Simulation summary

MgBeGe2P4 [I-4], -2% biaxial strain in the (110) plane by r2SCAN meta-GGA -> E_strain 8.428 meV per atom, average in-plane stress (tensile positive) -3.463 GPa
Sn2GeSi [C2], +2.4% uniaxial strain along [100] by HSE06 hybrid DFT -> E_strain 4.915 meV per atom, longitudinal stress in uniaxial tension (+) or compression (−) 2.350 GPa
HgZn3SeTe3 [Pmm2], +2.25% shear strain between [100] and [010] by SevenNet-l3i5 (machine-learned potential) -> E_strain 0.484 meV per atom, shear stress component 0.231 GPa
rhombohedral perovskite BiAlO3, +2.4% biaxial strain in the (11-20) plane, other dimensions held by DFT (PBEsol) -> E_strain 11.56 meV per atom, average in-plane stress (tensile positive) 6.508 GPa
K2NiF4-type Ca2SiO4 [I4/mmm], +3% shear strain between [001] and [100] by rigid-ion Morse (force field) -> E_strain 2.492 meV per atom, shear stress component 2.418 GPa
BeO (beryllium oxide) [P42/mnm], -1% biaxial strain in the (110) plane by PET-OMat-S (machine-learned potential) -> E_strain 2.103 meV per atom, average in-plane stress (tensile positive) -4.679 GPa
gamma-TeO2, -3.6% uniaxial strain along [100] by r2SCAN meta-GGA -> E_strain 4.010 meV per atom, longitudinal stress in uniaxial tension (+) or compression (−) -2.340 GPa
Cu2CdSiSe4 [Pmn21], +2% uniaxial strain along [100] by r2SCAN meta-GGA -> E_strain 1.943 meV per atom, longitudinal stress in uniaxial tension (+) or compression (−) 1.394 GPa
Li2CdSnBr6 (lithium cadmium tin bromide) [R3], +1.5% biaxial strain in the (10-10) plane, other dimensions held by rev-vdW-DF2 -> E_strain 2.042 meV per atom, average in-plane stress (tensile positive) 0.762 GPa
MgGeN2 [R-3m], +0.5% uniaxial strain along [11-20] by PET-OMAD-S (machine-learned potential) -> E_strain 0.300 meV per atom, longitudinal stress in uniaxial tension (+) or compression (−) 1.984 GPa
ordered Sc0.5In0.5N [R-3m], +0.75% biaxial strain in the (0001) plane by DFT (PBEsol) -> E_strain 1.756 meV per atom, average in-plane stress (tensile positive) 3.206 GPa
Cu2Bi2O2SSe [P4mm], +1.2% uniaxial strain along [001] by MACE-MPA-0+D3(BJ) (machine-learned potential) -> E_strain 0.505 meV per atom, longitudinal stress in uniaxial tension (+) or compression (−) 0.817 GPa
MgCdSSe [R3m], -2.25% biaxial strain in the (0001) plane by PBEsol+D3 -> E_strain 7.827 meV per atom, average in-plane stress (tensile positive) -2.198 GPa
ordered Ge0.25Sn0.625Si0.125 [Cmm2], +1.5% biaxial strain in the (001) plane by GFN1-xTB (tight binding) (remark: doubtful: it relaxed to a cell whose proportions differ from the given one's by over 8%) -> E_strain 2.264 meV per atom, average in-plane stress (tensile positive) 0.664 GPa
beta-TeO3, -1.6% uniaxial strain along [0001] by r2SCAN meta-GGA -> E_strain 2.036 meV per atom, longitudinal stress in uniaxial tension (+) or compression (−) -3.420 GPa
MgAg2SnSe4 (magnesium silver tin selenide) [I-42m], +0.5% biaxial strain in the (100) plane by SevenNet-l3i5+D3(BJ) (machine-learned potential) -> E_strain 0.111 meV per atom, average in-plane stress (tensile positive) 0.135 GPa
YBS3 [C2/m], +0.75% biaxial strain in the (001) plane by PET-OMAD-S (machine-learned potential) -> E_strain 0.880 meV per atom, average in-plane stress (tensile positive) 1.052 GPa
V4GaGe (vanadium gallium germanide) [P4/mmm], +2% biaxial strain in the (001) plane by SevenNet-l3i5 (machine-learned potential) -> E_strain 8.186 meV per atom, average in-plane stress (tensile positive) 4.615 GPa
CsInBr2 (cesium indium bromide) [R-3m], +1.5% biaxial strain in the (0001) plane by BLYP -> E_strain 1.021 meV per atom, average in-plane stress (tensile positive) 0.230 GPa
Y6WO12 (yttrium tungsten oxide) [R-3], -1.5% biaxial strain in the (11-20) plane by r2SCAN meta-GGA -> E_strain 5.095 meV per atom, average in-plane stress (tensile positive) -4.116 GPa
CdGa2O4 (cadmium gallium oxide) [P-42m], -1.2% biaxial strain in the (001) plane by GFN1-xTB (tight binding) -> E_strain 1.340 meV per atom, average in-plane stress (tensile positive) -1.204 GPa
MgYScHfO6 [R3], -3.6% biaxial strain in the (0001) plane, other dimensions held by r2SCAN meta-GGA -> E_strain 44.87 meV per atom, average in-plane stress (tensile positive) -17.72 GPa
CaAl2O4 (calcium aluminum oxide) [P21/m], -1.2% uniaxial strain along [100] by DFT (PBEsol) -> E_strain 1.831 meV per atom, longitudinal stress in uniaxial tension (+) or compression (−) -4.773 GPa
Ta2O5 (tantalum oxide) [Cmmm], +1.5% shear strain between [001] and [100] by CHGNet 0.3.0 (machine-learned potential) -> E_strain 0.459 meV per atom, shear stress component 0.694 GPa